Computed values

- solid Ta2(OiPr)8(OMe)2, P-1 phase, molecular solid, 1 formula unit in each primitive cell: r2SCAN+rVV10//rev-vdW-DF2 (remark: the same calculation in rev-vdW-DF2 missed its lab check on differences between like compounds; melting and decomposition are ignored; a very soft mode may overstate the entropy and pressure) log10 of the 100 °C saturation vapor pressure in Pa -1.4, log10 of the 150 °C saturation vapor pressure in Pa 1.2
- solid C2F6Te2 (SMILES FC(F)(F)[Te][Te]C(F)(F)F), molecular crystal, space group P21/c, 4 formula units per primitive cell: rev-vdW-DF2 (remark: this method missed its lab check on differences between like compounds; melting and decomposition are ignored; this functional's sublimation energies depend on the pseudopotentials) log10 of the -75 °C saturation vapor pressure in Pa -1.7, log10 of the -25 °C saturation vapor pressure in Pa 1.9, log10 of the 25 °C saturation vapor pressure in Pa 4.2, temperature giving 1 Torr saturation vapor pressure over the solid 253 K
- solid Cr(C7H5N)2 (C7H5N has SMILES N#Cc1ccccc1), molecular crystal, sp. gr. P21/c, Z(primitive) = 4: r2SCAN+rVV10//rev-vdW-DF2 (remark: the same calculation in rev-vdW-DF2 missed its lab check on differences between like compounds; melting and decomposition are ignored) log10 of the 25 °C saturation vapor pressure in Pa -6.8, log10 of the 125 °C saturation vapor pressure in Pa -1.0, log10 of the 175 °C saturation vapor pressure in Pa 0.9, log10 of the 225 °C saturation vapor pressure in Pa 2.4, temperature giving 1 Torr saturation vapor pressure over the solid 488 K
- solid C7H20BNOSi (SMILES [BH3-][N+]1([Si](C)(C)C)CCOCC1), molecular crystal, sp. gr. P21/c, Z(primitive) = 4: r2SCAN-D4//rev-vdW-DF2 (remark: the same calculation in rev-vdW-DF2 missed its lab check on differences between like compounds; melting and decomposition are ignored) log10 of the 25 °C saturation vapor pressure in Pa 0.0, log10 of the 75 °C saturation vapor pressure in Pa 2.3, log10 of the 125 °C saturation vapor pressure in Pa 4.0, log10 of the 175 °C saturation vapor pressure in Pa 5.3, temperature giving 1 Torr saturation vapor pressure over the solid 344 K
- solid Ga2(C5H4N)2(Me)4 (C5H4N has SMILES [c-]1ccccn1), molecular crystal, space group C2/c, 4 formula units per primitive cell, an ordered model of a disordered crystal: PBE0-D4//rev-vdW-DF2 (remark: the same calculation in rev-vdW-DF2 missed its lab check on differences between like compounds; melting and decomposition are ignored; this method overstates metal-organics' vapor pressures, on average over tenfold) log10 of the 25 °C saturation vapor pressure in Pa -4.5, log10 of the 100 °C saturation vapor pressure in Pa -0.2, log10 of the 150 °C saturation vapor pressure in Pa 1.7, log10 of the 200 °C saturation vapor pressure in Pa 3.3, temperature giving 1 Torr saturation vapor pressure over the solid 435 K
- solid Os(C7H7O)(C5H5) (C7H7O has SMILES CC([O-])=C1C=CC=C1), molecular crystal, P21/c symmetry, primitive-cell Z = 4, hypothetical structure with the Ru analogue as template: PBE0-D4//rev-vdW-DF2 (remark: the same calculation in rev-vdW-DF2 missed its lab check on differences between like compounds; melting and decomposition are ignored; this method overstates metal-organics' vapor pressures, on average over tenfold) log10 of the 25 °C saturation vapor pressure in Pa -1.0, log10 of the 75 °C saturation vapor pressure in Pa 1.5, log10 of the 125 °C saturation vapor pressure in Pa 3.4, log10 of the 175 °C saturation vapor pressure in Pa 4.8, temperature giving 1 Torr saturation vapor pressure over the solid 363 K